First-principles data

OH-terminated a-MoO3 (4.1 OH/nm²) as a model for molybdenum native oxide, reaction MoCp2H2 → MoH(C5H5)2* + H* (MoCp2H2 = bis(cyclopentadienyl)dihydridomolybdenum), 1.46 nm² supercell, gas pressure 10 Pa
functional: transition-state theory on optB88-vdW//r2SCAN+rVV10
remark: r2SCAN+rVV10 missed its lab check on sticking probabilities; one patch of a glass that a learned potential made; the path was followed in a higher electronic state; with estimated vibrations
Arrhenius activation energy referenced to the adsorbed state at 250 °C: 1.00 eV
common logarithm of the forward reaction rate coefficient (per second, from the adsorbed state) at 250 °C: 4.2
common logarithm of the rate coefficient for the reverse process (per second) at 250 °C: 12.3
log10(r_fwd / s⁻¹) per site at 250 °C, reverse reaction neglected: 3.9

rhombohedral Bi2Te3 (R-3m), carbon-on-bismuth substitution
functional: DD-RSH-CAM
remark: spin-orbit coupling matters here, and is left out; this method missed its lab check
acceptor level (−/0) above Ev: 0.55 eV
acceptor level (−/0) below Ec: 0.15 eV

amorphous InGaZnO4 quenched at 3 K/ps, O atom (bonded to 1 In, 1 Ga and 1 Zn; 3.17 Å from the defect) at interstitial H (charge +1; as a hydroxyl; nearest metals Zn at 2.4 Å, Zn at 2.5 Å, In at 2.6 Å, In at 2.8 Å and Ga at 3.3 Å)
functional: DFT (r2SCAN)
remark: such values missed their lab check; a learned potential made the glass
C_Q (e²qQ/h) of ¹⁷O: -3.83 MHz
quadrupole asymmetry parameter η: 0.81

RuO(C6H6)* → RuO* + C6H6* on Ru(0001)
functional: optB88-vdW//rev-vdW-DF2
remark: this method puts whole depositions too far uphill
ΔE of reaction with adsorbates at infinite separation: -0.40 eV